First-principles data

PBE+D3(BJ) predicts that a two-dimensional structure of SnS2 has a calculated min. direct gap of 1.790 eV.